{"formula": "a-InGaZnO4 model prepared by cooling at 270 K/ps", "case": "Ga atom (bonded to 4 O; 3.52 Å from the defect) at interstitial H (charge -1; as a hydroxyl; nearest metals Zn at 2.4 Å, Ga at 2.4 Å, Ga at 2.5 Å, In at 2.7 Å and Zn at 2.7 Å)", "xc": "DFT-r2SCAN", "remark": "such values missed their lab check; a learned potential made the glass; the structure isn't a minimum in HSE06; it may ionize in a larger cell; metals trap two of the electrons, and in HSE06 such forms are almost never as stable as charge +1", "⁷¹Ga C_Q [MHz]": 9.8, "η (EFG)": 0.47}